Calculated properties

Substitutional Hf on the Ba site (site 2 of 3) in Ba3LaTi4O12 (space group No. 123) (1 in every 6 substituted) was studied in r2SCAN+rVV10, where its substitution energy equals 2.90 eV.
Within SevenNet-l3i5 (machine-learned potential), a neutral As interstitial in Ba3Ca3As2P4 (space group P-62m) (36-atom cell, from the pure elements) is found to have an E_f of 0.86 eV.
The (11-20) surface of CuInS2 (space group R3m) (5.8 Å film) was studied in DFT (r2SCAN), where its ionization potential (IP) equals 4.86 eV. Measurements on CuInS2 (I-42d) find an ionisation energy of 5.05 eV.
The (110) facet of Ti3MoNi2 (space group No. 123) (film 4.4 angstroms in thickness) was studied in r2SCAN+rVV10 (remark: doubtful: it includes the strain energy of another functional's geometry), where its surface energy γ equals 2.30 J m-2.
Within DFT (r2SCAN), the (100) facet of Ca2Rh2Sb (space group No. 15) (film 19.2 angstroms in thickness) is found to have an E_vac − E_F of 3.33 eV.
Zr3RhCo2Ga3 (space group No. 189) was studied in DFT (r2SCAN), where its V/N equals 15.9 Å^3/atom.
The (100) facet of ScNiCu (space group No. 63) (film 7.9 angstroms in thickness) was studied in DFT (r2SCAN), where its mean nearest-neighbour distance equals 2.470 angstrom, its distance between the top and bottom atomic planes of the slab equals 5.863 angstrom and its closest atom–atom distance equals 2.418 angstrom.
The (10-10) surface of Zn6Se5Te (space group P31m) (18.1 Å film) was studied in DFT (LDA) (remark: doubtful: it includes the strain energy of another functional's geometry), where its surface energy γ equals 0.44 J m-2.